| formula | space group | functional | remark | result |
|---|---|---|---|---|
| tetragonal Tb<sub>2</sub>Ge<sub>2</sub>O<sub>7</sub> | - | HSE06 | 4f levels left out | calculated min. direct gap 5.78 eV; calculated fundamental gap including spin–orbit effects 5.76 eV |
| PbSn<sub>2</sub>I<sub>6</sub> | P-31m | HSE06 | - | calculated min. direct gap 2.61 eV; ρ 4.78 g/cm^3; formation energy ΔE<sub>cp</sub> relative to the most competing phases 1 meV atom⁻¹ |